Simulation summary

When Fe₅PdNi₆ in #71 is calculated with GGA-PBEsol, the DOS within ~0.4 eV of EF is 0.838 states/eV per atom, the spin polarisation of the electronic states near the Fermi level is -42.18 % and the maximum spin magnetic moment on a single atom is 2.744 μ_B.

When TaPt3S3Se5 in P3m1 is calculated with rVV10, the DOS within ~0.4 eV of EF is 0.346 states/eV per atom, the modulus of rigidity (Hill average) is 27.37 GPa, the Young's modulus (Voigt–Reuss–Hill average) is 68.82 GPa, the elastic stiffness c11 is 145.8 GPa, the elastic stiffness c12 is 45.75 GPa and the elastic stiffness c13 is 27.30 GPa.

We ran PBEsol+SOC on plutonium hexaboride in #123 and found that its DOS within ~0.4 eV of EF is 0.653 states/eV per atom, its maximum spin magnetic moment on a single atom is 4.765 μ_B and its magnitude of the largest atomic orbital magnetic moment is 2.337 μ_B.

When Nb₂CrMn₃Ni₆ in #12 (using the Nb₂CrMn₃Ru₆ cell parameters) is calculated with LDA, the DOS within ~0.4 eV of EF is 1.149 states/eV per atom, the spin polarisation of the electronic states near the Fermi level is -20.15 % and the maximum spin magnetic moment on a single atom is 3.572 μ_B.